Calculated properties

[sX-LDA] NaCl-type BaO, under +1.5% shear between [001] and [110]: calculated electronic band gap = 2.82 eV [lab value: unstrained BaO (Fm-3m): band gap = 4.2 eV (single crystal)]
[PET-OMat-S (machine-learned potential)] Ti5Pt (#12): bulk modulus = 123 GPa
[SevenNet-0 (machine-learned potential)] CaUSi4 (I-4m2): volume per atom = 19.2 A^3/atom
[DD-RSH-CAM] BaReF6 (R-3m): highest spin magnetic moment among all atomic sites = 2.881 μB
[HSE] Sr2AlNbO6 (#123), +2% [001] uniaxial strain, lateral dimensions fixed: calculated electronic band gap = 1.94 eV
[r2SCAN+D3(BJ)] SbSe (#44), biaxial ε_∥ = -4.5%, (010) plane: density of states within about 0.2 eV of the Fermi energy = 0.093 states/eV per atom, energy relative to the unstrained structure = 52.75 meV/atom, avg. in-plane stress (+ = tension) = -7.348 GPa
[MACE-MPA-0 (machine-learned potential)] Li2Cu2O3 (I41/amd): E_form = -1.06 eV atom⁻¹
[r²SCAN] Ta8Co3NiAl12 (#166), at 2.5 GPa: volume per atom = 14.4 A^3/atom
[MACE-MPA-0 (machine-learned potential)] LaYAsSb (R3m): volume per atom = 29.8 A^3/atom
[HSE] TiCr2AlC2 (#194) (remark: doubtful): volume per atom = 11.5 A^3/atom
[AM05] W (Pm-3n), +2% uniaxial strain along [111], other dimensions held (remark: doubtful: the average over energy may be far from the value at the Fermi level itself, and can even change the other way): density of states within about 0.2 eV of the Fermi energy = 0.359 states/eV per atom
[DFT-LDA] 1T-NbSe2 (P-3m1): density of states within about 0.2 eV of the Fermi energy = 0.537 states/eV per atom, mean magnitude of the group velocity on the Fermi surface = 5.228 10⁵ m/s
[HSE] Cd3InTa2Pd18 (#107): density of states within about 0.4 eV of the Fermi energy = 0.338 states/eV per atom
[N12] Fe5PtZnNi3 (P4mm): E_form = -0.02 eV atom⁻¹
[r²SCAN] MnAl12 (#204), at 10 GPa: density of states within about 0.4 eV of the Fermi energy = 0.233 states/eV per atom
[r²SCAN] Mo3Co4Ni5 (#123), [110] axis strained uniaxially by -1.5%: volume per atom = 11.4 A^3/atom
[GGA-PBEsol] BaAg2HfSe4 (I222): lowest zone-centre optic mode frequency (negative when imaginary) = 22.51 cm^-1
[r²SCAN] InGa2AlSb4 (C2): median of the optical transition energies = 3.389 eV
[HISS] Mn4Pt2CuAg (#21), biaxial ε_∥ = +3%, (001) plane: calculated electronic band gap = 0.00 eV
[HISS+SOC] C6H12N2S4Sn (#15) (remark: doubtful): CBM effective mass = 2.08 mₑ
[GGA-PBEsol] Ag5F4I (#87), biaxial ε_∥ = +1.5%, (001) plane: energy relative to the unstrained structure = 2.703 meV/atom, avg. in-plane stress (+ = tension) = 1.769 GPa
[GGA-PBEsol] LiClF6 (#148): E_form = -1.18 eV atom⁻¹
[OFR2] Na2ScRuO6 (#123), P4/mmm configuration, 67% heteroatomic pairs (remark: doubtful: it includes the strain energy of another functional's geometry): energy relative to the Fm-3m ordering = 63.44 meV/atom
[HSE] SrPd2Sn2 (P4/nmm): density of states within about 0.2 eV of the Fermi energy = 0.400 states/eV per atom